Q: What does PBEsol on HSE06 geometries give for the gallium–vacancy complex (Ga_Ti–V_O) in rutile TiO₂ (charge 0, spin 1/2, about C1 symmetry, nucleus: Ti with 6 O at 1.86 to 2.03 Å, 2.83 Å from the atom with the most spin) (remark: hardly checked against measurements for such a metal; the defect's images may have set the spin's place; much of the isotropic part may be the PAW potential's error; the orbital term is left out, and may be large)?
A: The A_iso(⁴⁷Ti) is 3.88 MHz.